Calculated properties

## TaMnAl in Imma, No. 74
r2SCAN results
mean energy of a set of vacancies: 2.87 eV

## Ti2Ni3Be in P63/mmc
r2SCAN results
mean energy of a set of vacancies: 1.72 eV

## Ag2In3 in P-3m1, No. 164
r2SCAN results
mean energy of a set of vacancies: 0.03 eV

## SrRhCu in Imma, No. 74
r2SCAN results
mean energy of a set of vacancies: 0.94 eV